We ran LAK on r²SCAN geometries on an O atom (bonded to 4 In at 2.11 to 2.23 Å) in amorphous In2O3 (defect-free, quenched sample 5) (remark: such values missed their lab check; a learned potential made the glass) and found that its ¹⁷O quadrupolar coupling constant C_Q is -2.49 MHz.
When an O atom (bonded to 4 Zn; 3.03 Å from the defect) at an O vacancy (charge 0; the missing O was bonded to 1 Ga and 3 Zn; nearest metals Zn at 1.5 Å, Zn at 1.6 Å, Zn at 1.6 Å, Ga at 2.6 Å and Zn at 3.2 Å) in amorphous Ga-Zn oxide (Ga:Zn = 1:5) is calculated with r²SCAN (remark: such values missed their lab check; a learned potential made the glass), the ¹⁷O quadrupolar coupling constant C_Q is -1.46 MHz and the EFG tensor asymmetry is 0.79.
We ran r²SCAN on an O atom (bonded to 3 Ga; 2.49 Å from the defect) at interstitial H (charge -1; as a hydroxyl; nearest metals Ga at 2.6 Å, Ga at 2.6 Å, Ga at 2.7 Å, Ga at 2.8 Å and Ga at 3.0 Å) in amorphous In-Ga oxide (In:Ga = 1:5) (remark: such values missed their lab check; a learned potential made the glass; metals trap two of the electrons, and in HSE06 such forms are almost never as stable as charge +1; includes a lasting rearrangement of the glass) and found that its ¹⁷O quadrupolar coupling constant C_Q is 4.26 MHz and its EFG tensor asymmetry is 0.20.
When an O atom (neighbours Ga at 1.84 Å (which has 4 O), In at 2.12 Å (6 O), In at 2.15 Å (5 O); 3.04 Å from the defect) at interstitial H (charge -1; as H on metal; nearest metals In at 1.7 Å, In at 2.7 Å, In at 2.9 Å, In at 3.3 Å and In at 3.4 Å) in amorphous In-Ga oxide (In:Ga = 2:1) is calculated with r²SCAN (remark: such values missed their lab check; a learned potential made the glass; usually not the lowest form at this charge; includes a lasting rearrangement of the glass), the ¹⁷O quadrupolar coupling constant C_Q is 4.89 MHz and the EFG tensor asymmetry is 0.46.
When an O atom (bonded to 3 Ga at 1.81 to 2.09 Å) in amorphous Ga2O3 (defect-free, quenched sample 5) is calculated with LAK on r²SCAN geometries (remark: such values missed their lab check; a learned potential made the glass; the sign means little, as η is near 1), the ¹⁷O quadrupolar coupling constant C_Q is -4.77 MHz.
When an O atom (bonded to 4 In; 3.12 Å from the defect) at an O vacancy (charge 0; the missing O was bonded to 3 In and 1 Zn; nearest metals In at 2.0 Å, In at 2.2 Å, In at 2.5 Å, Zn at 3.3 Å and In at 3.5 Å) in a-InZnO (In:Zn = 5:1) is calculated with LAK on r²SCAN geometries (remark: such values missed their lab check; a learned potential made the glass; it may ionize in a larger cell), the ¹⁷O quadrupolar coupling constant C_Q is -1.26 MHz.
When an O atom (neighbours Zn at 1.94 Å (which has 4 O), Ga at 1.95 Å (4 O), Zn at 1.99 Å (4 O), Zn at 2.06 Å (5 O); 3.65 Å from the defect) at interstitial H (charge -1; as H on metal; nearest metals Zn at 1.7 Å, Ga at 1.7 Å, Ga at 2.7 Å, Zn at 2.8 Å and Zn at 3.1 Å) in a-GaZnO (Ga:Zn = 1:2) is calculated with r²SCAN (remark: such values missed their lab check; a learned potential made the glass; usually not the lowest form at this charge), the ¹⁷O quadrupolar coupling constant C_Q is 2.23 MHz and the EFG tensor asymmetry is 0.53.
When an O atom (bonded to 2 In and 1 Zn; 2.59 Å from the defect) at an O vacancy with one H 2.4 Å away (charge -1; as H on metal; the missing O was bonded to 2 In, 1 Ga and 1 Zn; the metals nearest to the vacant site are In at 1.7 Å, Ga at 1.9 Å, Zn at 2.3 Å, In at 2.6 Å and Zn at 3.4 Å) in amorphous multicomponent oxide with In, Ga and Zn cations in a mole ratio of 1:3:6 is calculated with LAK on r²SCAN geometries (remark: such values missed their lab check; a learned potential made the glass; it may ionize in a larger cell; metals trap two of the electrons, and in HSE06 such forms are almost never as stable as charge +1), the ¹⁷O quadrupolar coupling constant C_Q is 3.84 MHz.
When an O atom (bonded to 1 In and 2 Ga at 1.83 to 2.10 Å) in amorphous multicomponent oxide with In, Ga and Zn cations in a mole ratio of 2:3:1 (defect-free, quenched sample 4) is calculated with r²SCAN with semicore states (remark: such values missed their lab check; a learned potential made the glass), the ¹⁷O quadrupolar coupling constant C_Q is 5.62 MHz.
When an O atom (bonded to 1 In and 2 Zn; to 1 In and 3 Zn without the defect; 3.09 Å from the defect) at an O vacancy holding two H (charge 0; as two H on metals; the missing O was bonded to 2 In and 2 Zn; nearest metals In at 2.2 Å, In at 2.2 Å, Zn at 2.4 Å, Zn at 3.1 Å and Zn at 3.1 Å) in amorphous In-Ga-Zn oxide (In:Ga:Zn = 2:1:3) is calculated with r²SCAN (remark: such values missed their lab check; a learned potential made the glass), the ¹⁷O quadrupolar coupling constant C_Q is 5.07 MHz and the EFG tensor asymmetry is 0.43.
We ran HSE06 on r²SCAN geometries on an O atom (bonded to 2 Ga and 1 Zn; 3.58 Å from the defect) at an O vacancy holding one H (charge +1; as H on metal; the missing O was bonded to 2 Ga and 1 Zn; nearest metals Ga at 1.6 Å, Zn at 2.4 Å, Ga at 2.4 Å, Ga at 3.1 Å and Ga at 3.1 Å) in amorphous Ga-Zn oxide (Ga:Zn = 2:1) (remark: such values missed their lab check; a learned potential made the glass) and found that its ¹⁷O quadrupolar coupling constant C_Q is 5.87 MHz.
When an O atom (bonded to 2 In and 1 Ga; 2.08 Å from the defect) at an O vacancy with two H 3.5 and 4.1 Å away (charge 0; as two H on metals; the missing O was bonded to 1 In and 2 Ga; the metals nearest to the vacant site are Ga at 2.0 Å, In at 2.0 Å, Ga at 2.3 Å, In at 3.0 Å and In at 3.5 Å) in amorphous In-Ga oxide (In:Ga = 1:2) is calculated with LAK on r²SCAN geometries (remark: such values missed their lab check; a learned potential made the glass), the ¹⁷O quadrupolar coupling constant C_Q is 3.63 MHz.
When an O atom (bonded to 4 In; to 5 In without the defect; 2.74 Å from the defect) at an O vacancy holding one H (charge +1; as H on metal; the missing O was bonded to 3 In and 1 Ga; nearest metals Ga at 1.8 Å, In at 2.2 Å, In at 2.3 Å, In at 2.8 Å and Ga at 3.4 Å) in a-InGaO (In:Ga = 3:1) is calculated with r²SCAN (remark: such values missed their lab check; a learned potential made the glass), the ¹⁷O quadrupolar coupling constant C_Q is -1.93 MHz and the EFG tensor asymmetry is 0.48.
When an O atom (bonded to 2 In and 2 Zn; 3.81 Å from the defect) at an O vacancy (charge +2; the missing O was bonded to 2 In and 2 Zn; nearest metals Zn at 1.8 Å, Zn at 2.0 Å, In at 2.4 Å, In at 2.4 Å and Ga at 3.1 Å) in amorphous multicomponent oxide with In, Ga and Zn cations in a mole ratio of 5:1:3 is calculated with HSE06 on r²SCAN geometries (remark: such values missed their lab check; a learned potential made the glass; includes a lasting rearrangement of the glass; the sign means little, as η is near 1), the ¹⁷O quadrupolar coupling constant C_Q is -2.46 MHz.
We ran r²SCAN on an O atom (bonded to 1 In and 2 Ga; 3.26 Å from the defect) at an O vacancy with one H 3.6 Å away (charge -1; as H on metal; the missing O was bonded to 1 Ga and 3 Zn; the metals nearest to the vacant site are Zn at 1.2 Å, Ga at 1.6 Å, Zn at 2.4 Å, Ga at 3.0 Å and Ga at 3.5 Å) in amorphous In-Ga-Zn oxide (In:Ga:Zn = 1:3:2) (remark: such values missed their lab check; a learned potential made the glass; metals trap two of the electrons, and in HSE06 such forms are almost never as stable as charge +1) and found that its ¹⁷O quadrupolar coupling constant C_Q is 5.56 MHz and its EFG tensor asymmetry is 0.57.
When an O atom (bonded to 1 In, 1 Ga and 1 Zn; 3.61 Å from the defect) at an O vacancy (charge +2; the missing O was bonded to 4 Zn; nearest metals Zn at 1.9 Å, Zn at 2.2 Å, Zn at 2.4 Å, Zn at 2.7 Å and Zn at 2.9 Å) in amorphous multicomponent oxide with In, Ga and Zn cations in a mole ratio of 1:1:2 is calculated with LAK on r²SCAN geometries (remark: such values missed their lab check; a learned potential made the glass), the ¹⁷O quadrupolar coupling constant C_Q is 5.47 MHz.
When an O atom (bonded to 2 In, 1 Ga and 1 Zn; 3.39 Å from the defect) at an O vacancy with one H 2.3 Å away (charge -1; as H on metal; the missing O was bonded to 1 In and 2 Ga; the metals nearest to the vacant site are Ga at 1.7 Å, In at 1.7 Å, Ga at 2.2 Å, Zn at 3.2 Å and In at 3.2 Å) in amorphous multicomponent oxide with In, Ga and Zn cations in a mole ratio of 2:1:1 is calculated with r²SCAN (remark: such values missed their lab check; a learned potential made the glass; it may ionize in a larger cell; metals trap two of the electrons, and in HSE06 such forms are almost never as stable as charge +1), the ¹⁷O quadrupolar coupling constant C_Q is -1.89 MHz and the EFG tensor asymmetry is 0.57.
We ran r²SCAN on an O atom (bonded to 2 In and 1 Zn; to 3 In and 1 Zn without the defect; 3.73 Å from the defect) at interstitial H (charge +1; as a hydroxyl; nearest metals Zn at 2.5 Å, In at 2.6 Å, In at 2.6 Å, Zn at 2.7 Å and In at 2.8 Å) in a-InZnO (In:Zn = 2:1) (remark: such values missed their lab check; a learned potential made the glass) and found that its ¹⁷O quadrupolar coupling constant C_Q is 3.80 MHz and its EFG tensor asymmetry is 0.22.
We ran r²SCAN with semicore states on an O atom (bonded to 1 Ga and 2 Zn at 1.81 to 1.98 Å) (the lower in coupling of 2 such) in a-GaZnO (Ga:Zn = 1:1) (defect-free, quenched sample 5) (remark: such values missed their lab check; a learned potential made the glass) and found that its ¹⁷O quadrupolar coupling constant C_Q is 4.70 MHz.
We ran r²SCAN on an O atom (bonded to 2 In and 1 Zn; to 3 In and 1 Zn without the defect; 3.85 Å from the defect) at an O vacancy with one H 4.0 Å away (charge -1; as H on metal; the missing O was bonded to 1 In, 1 Ga and 1 Zn; the metals nearest to the vacant site are Ga at 1.4 Å, In at 1.7 Å, Zn at 2.2 Å, Zn at 3.3 Å and In at 3.5 Å) in amorphous InGaZnO4 (remark: such values missed their lab check; a learned potential made the glass; metals trap two of the electrons, and in HSE06 such forms are almost never as stable as charge +1) and found that its ¹⁷O quadrupolar coupling constant C_Q is 4.14 MHz and its EFG tensor asymmetry is 0.28.
When an O atom (of a hydroxyl; neighbours Ga at 1.93 Å (which has 5 O), Zn at 1.99 Å (3 O), In at 2.45 Å (5 O); H at 0.999 Å; 1.0 Å from the defect) at interstitial H (charge -1; as a hydroxyl; nearest metals Ga at 2.4 Å, Zn at 2.5 Å, Ga at 2.8 Å, In at 2.8 Å and Zn at 3.0 Å) in amorphous multicomponent oxide with In, Ga and Zn cations in a mole ratio of 1:4:1 is calculated with LAK on r²SCAN geometries (remark: such values missed their lab check; a learned potential made the glass; metals trap two of the electrons, and in HSE06 such forms are almost never as stable as charge +1; the sign means little, as η is near 1), the ¹⁷O quadrupolar coupling constant C_Q is -4.87 MHz and the EFG tensor asymmetry is 0.92.
We ran HSE06 on r²SCAN geometries on an O atom (bonded to 2 In, 1 Ga and 1 Zn; 2.69 Å from the defect) at interstitial H (charge +1; as a hydroxyl; nearest metals In at 2.7 Å, Zn at 2.7 Å, Zn at 2.8 Å, In at 2.8 Å and In at 2.9 Å) in amorphous multicomponent oxide with In, Ga and Zn cations in a mole ratio of 4:1:1 (remark: such values missed their lab check; a learned potential made the glass) and found that its ¹⁷O quadrupolar coupling constant C_Q is -3.23 MHz.
When an O atom (bonded to 4 In; 2.96 Å from the defect) at an O vacancy holding one H (charge +1; as H on metal; the missing O was bonded to 3 In; nearest metals In at 2.1 Å, In at 2.3 Å, In at 2.5 Å, Zn at 3.4 Å and In at 3.5 Å) in amorphous In-Ga-Zn oxide (In:Ga:Zn = 5:1:6) is calculated with r²SCAN (remark: such values missed their lab check; a learned potential made the glass), the ¹⁷O quadrupolar coupling constant C_Q is 3.24 MHz and the EFG tensor asymmetry is 0.74.
When an O atom (bonded to 1 In and 2 Zn at 1.84 to 2.09 Å) in amorphous In-Ga-Zn oxide (In:Ga:Zn = 3:1:1) (defect-free, quenched sample 5) is calculated with LAK on r²SCAN geometries (remark: such values missed their lab check; a learned potential made the glass), the ¹⁷O quadrupolar coupling constant C_Q is 3.79 MHz.